{"compound": "Ca₄Ga₂HN₃", "space_group": "P4mm, No. 99", "method": "r2SCAN+rVV10", "calculated density [g/cc]": 3.69, "energy above the lowest-energy combination of other phases [meV per atom]": 70, "cohesive energy of the solid [eV/atom]": 4.03, "density of states at the Fermi energy [per eV per atom]": 0.17}
{"compound": "perovskite GeMgO₃", "method": "r2SCAN meta-GGA", "calculated density [g/cc]": 5.25, "energy above the lowest-energy combination of other phases [meV per atom]": 100, "cohesive energy of the solid [eV/atom]": 5.07, "experiment": "GeMgO3 (ilmenite, R-3): density = 4.97 g/cm³"}
{"compound": "Ga₃H₃Sb₂", "space_group": "P2₁, No. 4", "method": "r2SCAN+D4", "calculated density [g/cc]": 4.94}
{"compound": "CdCsKS₄Si", "space_group": "I4̄, No. 82", "method": "r2SCAN meta-GGA", "calculated density [g/cc]": 3.26, "energy above the lowest-energy combination of other phases [meV per atom]": 32}
{"compound": "Ba₂Mg₂S₃Se", "space_group": "C2/m, No. 12", "method": "r2SCAN+rVV10", "calculated density [g/cc]": 3.84, "cohesive energy of the solid [eV/atom]": 4.51}
{"compound": "nitronium nitrate (N₂O₅)", "method": "r2SCAN+rVV10", "calculated density [g/cc]": 2.27, "energy above the lowest-energy combination of other phases [meV per atom]": 32, "cohesive energy of the solid [eV/atom]": 3.58, "experiment": "density = 2 g/cm³ (hexagonal, 291 K)"}
{"compound": "CaPbF4", "space_group": "I41/amd", "method": "r2SCAN+rVV10", "calculated density [g/cc]": 5.92, "energy above the lowest-energy combination of other phases [meV per atom]": 25, "cohesive energy of the solid [eV/atom]": 4.89}
{"compound": "AgNaNb₂O₆", "space_group": "R3, No. 146", "method": "r2SCAN meta-GGA", "calculated density [g/cc]": 5.64, "energy above the lowest-energy combination of other phases [meV per atom]": 9, "cohesive energy of the solid [eV/atom]": 5.79}